Computed values

r2SCAN meta-GGA predicts that Ba<sub>2</sub>O<sub>6</sub>RhTa in P6<sub>3</sub>/mmc has a static dielectric constant ε<sub>0</sub> of 24.7.
r2SCAN meta-GGA gives trigonal Cr<sub>2</sub>K<sub>3</sub>NaO<sub>8</sub> a static dielectric constant ε<sub>0</sub> of 8.6.
r2SCAN+U and r2SCAN+U+rVV10 predicts that NiO<sub>2</sub> in R-3m has a static dielectric constant ε<sub>0</sub> of 12.3.
r2SCAN+U and HSE06 gives A-site-ordered perovskite Cu<sub>3</sub>Fe<sub>4</sub>LaO<sub>12</sub> a static dielectric constant ε<sub>0</sub> of 20.5.
r2SCAN meta-GGA predicts that CuS<sub>7</sub>SiY<sub>3</sub> in P6<sub>3</sub> has a static dielectric constant ε<sub>0</sub> of 15.3.
r2SCAN+U and HSE06 gives GeO<sub>9</sub>V<sub>3</sub> in Cc a static dielectric constant ε<sub>0</sub> of 10.7.
r2SCAN meta-GGA predicts that NH4BePO4 in Pna21 has a static dielectric constant ε<sub>0</sub> of 6.6.
r2SCAN meta-GGA gives RhSbSe in P2<sub>1</sub>3 a static dielectric constant ε<sub>0</sub> of 24.9.
r2SCAN meta-GGA gives As<sub>2</sub>Ni<sub>4</sub>Sb<sub>2</sub>Zr<sub>3</sub> in I-42m a static dielectric constant ε<sub>0</sub> of 21.9.
r2SCAN meta-GGA predicts that AsBePSi in I2<sub>1</sub>2<sub>1</sub>2<sub>1</sub> has a static dielectric constant ε<sub>0</sub> of 10.2.
r2SCAN meta-GGA predicts that AlNbO<sub>4</sub> in C2/m has a static dielectric constant ε<sub>0</sub> of 12.7.
r2SCAN meta-GGA predicts that O<sub>10</sub>P<sub>2</sub>Sn<sub>5</sub> in P-1 has a static dielectric constant ε<sub>0</sub> of 10.0.